With r²SCAN+rVV10, we obtain for a (001)-oriented ferroelectric KNbO3 film (P4mm) sandwiched between short-circuited nickel-terminated NiAl(001) electrodes (16 cation planes thick, ending in NbO2 below and KO above, CsCl-type NiAl strained to fit the film, abrupt single-domain model, polarized toward the top interface, at the interface that the polarization points away from) (remark: not checked against measurements) an areal density of contacts from the film's O to the electrode's Ni of 12.7 per nm², a shortest length of contacts from the film's O to the electrode's Ni of 1.92 Å, a mean length of contacts from the film's O to the electrode's Ni of 1.92 Å, an areal density of contacts from the film's Nb to the electrode's Ni of 25.4 per nm², a shortest length of contacts from the film's Nb to the electrode's Ni of 2.83 Å and a mean length of contacts from the film's Nb to the electrode's Ni of 2.84 Å.